vacancy-ordered double perovskite K2TiCl6 (Fm-3m), (111) surface, 22.5 Å film by HSE => computed direct band gap 3.581 eV
GaAl2As2Sb (P1), Ge substituting for Ga (next to 3 As and 1 Sb), 1 in 4 by DFT-LDA => computed energy gap between occupied and unoccupied states 0.000 eV
(11-20)-oriented rhombohedral Li4ZnN2 surface (R-3m, #166), 5.4-Å-thick slab by HSE => electron affinity 2.38 eV
2H-carborundum (P63mc, #186), Ir substitutional on Si, Ir doping level: 6.25% by r2SCAN+D3(BJ)-ATM => total spin magnetic moment of the cell 1 μB, highest spin magnetic moment among all atomic sites 0.280 μB
Hf3TiS8 (P2), Bi substituting for Hf (site 2 of 3), 1 in 6 by GGA-PBEsol => ΔE_sub 4.48 eV
rhombohedral MgCd3Pt6Si2 (R3m, #160) by GGA-PBEsol => formation energy referenced to the R-3m phases of Mg2Pt3Si and Cd2Pt3Si -5.859 meV per atom
Sr3Ca5LuAs6 (C2/m), far pair by PET-OMat-S+D3(BJ) (machine-learned potential) => pair interaction energy (negative = attractive) 0.361 eV
rhombohedral Fe6Mn2Co (R-3, #148) by PBEsol+DMFT => largest screened d-shell local moment in the paramagnetic phase 1.887 μB, max. d-shell μ_inst 2.655 μB
(100)-oriented tetragonal BaAu2InSn surface (I-4m2, #119), 4.6-Å-thick slab by GGA-PBEsol => work function 3.66 eV
SrZnSb2 (I4/mmm) by HSE => computed electronic band gap 0.00 eV
(100)-oriented tetragonal Rh3Ga surface (I4/mmm, #139), 3.8-Å-thick slab by PBEsol+DMFT => largest screened d-shell local moment in the paramagnetic phase 0.223 μB, max. d-shell μ_inst 1.298 μB, quasiparticle mass renormalisation 1.318
(010)-oriented orthorhombic PrIrGe surface (Pnma, #62), 4.4-Å-thick slab by PBEsol+SOC => total magnetic moment per atom 0.77 μB/atom
(11-20)-oriented trigonal Ga3BN3P surface (P3m1, #156), 4.8-Å-thick slab by GGA-PBEsol => E_surf 1.59 J/m2
(001)-oriented monoclinic BeTlBr3 surface (C2/m, #12), 10.8-Å-thick slab by r2SCAN+rVV10 => electron affinity 2.85 eV
Ru2Pd2SbAs (P-4m2) by optB86b-vdW => computed electronic band gap 0.00 eV
monoclinic WNbVCrC3 (Pm, #6) by GGA-PBEsol => electronic density of states near the Fermi level (within about 0.4 eV) 0.604 states/eV per atom, formation energy referenced to the R3m phases of WNbV2C3 and WNbCr2C3 -1.646 meV per atom